Computed values

niobium dioxide (space group I41/a, No. 88), H_i (q = 0), Nb-rich environment, 24 atoms per supercell
functional: WC
remark: doubtful: it includes the strain energy of another functional's geometry
formation energy E_f: 0.71 eV

BeTiCTe (space group R3m), neutral C vacancy, 28-atom cell, from the pure elements
functional: RPBE
remark: doubtful: it includes the strain energy of another functional's geometry
formation energy E_f: -1.83 eV